Sn$_{5}$SSe$_{3}$Te [R3m], +1.5% axial strain along [0001] at fixed cross-section by SevenNet-l3i5 (machine-learned potential) (remark: doubtful: a control may not isolate what it is meant to, or may not be quite as described) => energy difference ΔE with respect to the unstrained lattice 0.621 meV per atom, applied uniaxial stress (σ > 0 for tension) 0.497 GPa
ZrW2S5Se [Cm], +1.5% biaxial strain in the (001) plane by r²SCAN+rVV10 => energy difference ΔE with respect to the unstrained lattice 3.343 meV per atom, average in-plane stress (σ$_{xx}$ + σ$_{yy}$)/2 (tensile > 0) 1.705 GPa
MgBeZnSe$_{3}$ [P3m1], applied [1$\bar{1}$00]–[0001] shear of +2.4% by r²SCAN => energy difference ΔE with respect to the unstrained lattice 0.795 meV per atom, shear stress τ 0.475 GPa
hexagonal zinc telluride [P6$_{3}$mc], applied [11$\bar{2}$0]–[0001] shear of +1.2% by PBEsol => energy difference ΔE with respect to the unstrained lattice 0.250 meV per atom, shear stress τ 0.232 GPa
Sb4AlNAs4 [I-4], -0.5% uniaxial strain along [110] by HSE06 => energy difference ΔE with respect to the unstrained lattice 0.077 meV per atom, applied uniaxial stress (σ > 0 for tension) -0.201 GPa
LiCuGa2Se4 [I-42m], -0.5% uniaxial strain along [100] by BEEF-vdW => energy difference ΔE with respect to the unstrained lattice 0.073 meV per atom, applied uniaxial stress (σ > 0 for tension) -0.197 GPa
Mg$_{2}$ZnN$_{2}$ [I4/mmm], -1% uniaxial strain parallel to [100] by PET-OMAD-S (machine-learned potential) => energy difference ΔE with respect to the unstrained lattice 0.771 meV per atom, applied uniaxial stress (σ > 0 for tension) -2.100 GPa
SrPb$_{5}$Te$_{6}$ [C2/m], +4.5% (010) biaxial strain, out-of-plane dimension fixed by r²SCAN => energy difference ΔE with respect to the unstrained lattice 37.95 meV per atom, average in-plane stress (σ$_{xx}$ + σ$_{yy}$)/2 (tensile > 0) 3.392 GPa
Zn₃SSeTe [Cm], [001]–[010] shear strain: +1.12% by Stillinger-Weber (force field) => energy difference ΔE with respect to the unstrained lattice 0.373 meV per atom, shear stress τ 0.453 GPa
LaYTa$_{2}$O$_{8}$ [P2], under biaxial strain of +2.4% in the (001) plane by PBEsol => energy difference ΔE with respect to the unstrained lattice 10.34 meV per atom, average in-plane stress (σ$_{xx}$ + σ$_{yy}$)/2 (tensile > 0) 5.120 GPa
ordered Sn$_{0.5}$Si$_{0.5}$O$_{2}$ [I$\bar{4}$], -1.2% uniaxial strain parallel to [100] by LDA => energy difference ΔE with respect to the unstrained lattice 0.173 meV per atom, applied uniaxial stress (σ > 0 for tension) -0.283 GPa
Ba2BiSbO6 [C2/m], +1% uniaxial strain along [100] by r²SCAN+D3(BJ)-ATM+SOC => energy difference ΔE with respect to the unstrained lattice 0.818 meV per atom, applied uniaxial stress (σ > 0 for tension) 1.668 GPa